DFT results

Within DFT-r2SCAN, N_O in tetragonal zirconium(IV) oxide (remark: this charge state isn't settled) is found to have a r_min(N–O), charge state q = +2 of 1.38 angstrom and a N dopant offset from the lattice site at q = +2 of 1.25 angstrom.